First-principles data

monoclinic RePtS2Se2 [Cm, no. 8]
functional: optB88-vdW
remark: doubtful: it includes the strain energy of another functional's geometry
formation energy: -0.2 eV per atom

ZrRuSi [P-62m]
functional: SCAN
reflectance at 589 nm: 53.37 %
refractive index at 589 nm: 4.373
extinction coefficient at 589 nm: 2.940
refractive index at 193 nm: 1.768
extinction coefficient at 193 nm: 1.845

Cu3Te2 [Cmcm]
functional: PET-OMat-S (machine-learned potential)
formation energy: 0.0 eV per atom

trigonal Zr3Pd4In2 [P-3m1, no. 164], at 3 GPa
functional: r²SCAN
calculated band gap: 0.0 eV

orthorhombic Zn2CrS4 [Aem2, no. 39]
functional: rev-vdW-DF2
volume: 21 Å³ per atom

orthorhombic Pb2Te2Se [Cmcm, no. 63]
functional: HSE06
density of states within about 0.2 eV of the Fermi level: 0.467 states/eV per atom

triclinic Zn6S2Te3Se [P1, no. 1]
functional: GGA-PBEsol
mean electron effective mass: 0.11 electron masses

triclinic ordered MgSnSb0.5P0.5As [P1, no. 1]
functional: GGA-PBEsol
volume: 28 Å³ per atom

orthorhombic TiGa2 [Cmmm, no. 65]
functional: SevenNet-0 (machine-learned potential)
bulk modulus: 92 GPa

rhombohedral InGa3Al2N6 [R3, no. 146]
functional: r²SCAN
hole mass (harmonic mean over directions): 0.588 m_e

Zr4TaC4 [I4/m]
functional: r2SCAN+SOC
remark: doubtful: it includes the strain energy of another functional's geometry
formation energy: -0.9 eV per atom

tetragonal IrRh4 [I4/m, no. 87]
functional: HSE06
volume: 14 Å³ per atom

MnP-type PdSi [Pnma]
functional: revTPSS
density of states within about 0.2 eV of the Fermi level: 0.248 states/eV per atom

tetragonal Na2TlPS4 [I-42m, no. 121]
functional: optPBE-vdW
remark: doubtful
hole mass (harmonic mean over directions): 0.814 m_e

monoclinic C3ClN [P21/m, no. 11], at 3 GPa
functional: r2SCAN+D3(BJ)
volume: 14 Å³ per atom

rhombohedral Li6UO6 [R-3m, no. 166], +3% uniaxial strain along [1-100]
functional: HSE06
calculated band gap: 4.0 eV

cubic Rh2TiGe [Fm-3m, no. 225]
functional: HSE06
density of states within about 0.2 eV of the Fermi level: 0.876 states/eV per atom
mean Fermi velocity: 2.587 10⁵ m/s

rhombohedral Sb2Te3 [R-3m], +3.6% shear strain between [11-20] and [1-100]
functional: rev-vdW-DF2
calculated band gap: 0.0 eV
experimental value: unstrained Sb2Te3 (tetradymite, R-3m): band gap = 0.3 eV (298 K)

orthorhombic Sr4Hg3Ga [Pmm2, no. 25]
functional: HSE06
calculated band gap: 0.0 eV

cubic TiCoNiZn [F-43m, no. 216]
functional: PET-OMat-S (machine-learned potential)
volume: 12 Å³ per atom

hexagonal Ni6ZnIn [P-6m2, no. 187]
functional: v2-sregTM
net magnetic moment: 0.3 μB per atom

DyCu3B2 [P6/mmm]
functional: r²SCAN
spin polarisation near the Fermi level: -41.64 %
largest spin moment on one atom: 4.921 μB

monoclinic C3H5N5 [P21/c, no. 14], at 2 GPa
functional: HSE06+D3(BJ)
remark: without LO-TO splitting
highest zone-center phonon frequency: 3313 cm⁻¹

monoclinic AlPSe [P21/m, no. 11]
functional: M11-L
calculated band gap: 1.1 eV